Computed values

Crystal & Space group & Case & Method & Remark & Result \\
\hline
Sc2Mg3Ti2B12N & R3m & - & r2SCAN meta-GGA & - & bulk modulus B0 188 GPa \\
Na8CdPdSc4O12 & P-1 & - & r2SCAN+rVV10 & - & volume per atom 12.3 Å³ per atom \\
ordered In0.5Al0.5P & Pmn21 & - & r2SCAN+rVV10 & - & formation energy -0.53 eV per atom \\
Cs2LuGaO4 & Cc & (100) surface & r2SCAN meta-GGA & - & surface energy 0.74 J/m^2 \\
Na2CaCrRe2B6P12 & Cm & - & HSE06 hybrid DFT & - & ρ 4.64 g/cm³; energy above the convex hull of competing phases 118 meV/atom \\
HfBeGe & P63/mmc & - & r2SCAN meta-GGA & - & bulk modulus B0 145 GPa \\
La4Bi3 & I4/mmm & - & r2SCAN+rVV10 & - & ρ 7.89 g/cm³; energy above the convex hull of competing phases 11 meV/atom; energy of cohesion 4.62 eV per atom; DOS at EF 0.49 per eV per atom \\
ZrNb3O6 & P6322 & spin-paired calculation & r2SCAN meta-GGA & - & formation energy -2.73 eV per atom \\
SrSe3 & P42/ncm & - & r2SCAN+rVV10 & - & volume per atom 26.3 Å³ per atom \\
D022 titanium trialuminide & I4/mmm & - & r2SCAN, for the best-conducting or the mean polarisation & above a zero of ε1 at 0.97 eV that is too damped to count & lowest plasmon energy (best-conducting or mean polarization) 16.69 eV \\
RbLuYSbO6 & C2 & - & r2SCAN0 & - & formation energy -2.79 eV per atom \\
Sc15Os5C19 & Cm & - & r2SCAN+rVV10 & - & bulk modulus B0 198 GPa \\